Simulation summary

## gaseous SbCl3(OMe2), name: trichloro(dimethyl ether)antimony
ωB97X-D3(BJ) results
stockholder (Hirshfeld) charge on Sb: 0.47 e
minimum Hirshfeld charge on a single Cl atom: -0.22 e
highest Hirshfeld charge on any Cl atom: -0.18 e
q_Hirshfeld(OMe₂): 0.10 e